Task: estimate the GLLB-SC result for tetragonal lead titanate (PbTiO3) [P4mm, no. 99].
Answer: harmonic average of the effective mass of holes over crystal directions 0.559 m0